DFT results

LDA gives P2S2Se (Immm, no. 71) a cell volume per atom of 18.1 Å3/atom. SevenNet-l3i5 (machine-learned potential) gives Zr2OF5 (I4/mmm, no. 139) a cell volume per atom of 18.4 Å3/atom.